Computed values

Boltzmann equation in PET-MAD (on a structure that the potential relaxed and DFT didn't) gives HgHfB2O6 [No. 148] (temperature: 300) a phonon MFP at 50% of cumulative κ_L at 300 K from the Boltzmann transport equation with an MLIP of 13.7 nm.
Boltzmann equation in PET-MAD (on a structure that the potential relaxed and DFT didn't) predicts that CaCd2As2 [P-3m1] (temperature: 300, grain: 50) has a phonon MFP at 50% of cumulative κ_L at 300 K from the Boltzmann transport equation with an MLIP of 33.6 nm and a direction-averaged κ_L for 50 nm grains at 300 K from the phonon BTE with an MLIP of 1.4 W m⁻¹ K⁻¹.